First-principles data

Q: What does r²SCAN give for Rb₃KTc₂O₈ (space group P3̄m1, No. 164)?
A: The calculated least direct gap is 0.13 eV.

Task: estimate the HSE result for RbZnNpS3 (space group Cmcm).
Answer: calculated least direct gap 2.34 eV

Task: estimate the HSE result for YCo₃O₆ (space group C2/m, No. 12).
Answer: calculated least direct gap 4.24 eV and calculated band gap with spin-orbit coupling 4.15 eV

Task: estimate the HSE result for Na₂WF₆ (space group P4₂/mnm, No. 136).
Answer: calculated least direct gap 2.19 eV